Calculated properties

crystal, space group, case, functional, result
trigonal LaYCu2O4, "P-3m1, no. 164", "(11-20) face, d_slab = 7.3 Å", HSE, surface energy per unit area 0.76 J/m2
monoclinic DyCu4Al8, "C2/m, no. 12", "point defect Pd_Cu, on 1 of 8 sublattice sites", PET-OMat-S (machine-learned potential), substitution energy -1.47 eV